| compound | space group | method | compression modulus [GPa] |
|---|---|---|---|
| TiTaN2 | P-3m1 | DFT (PBE) | 288 |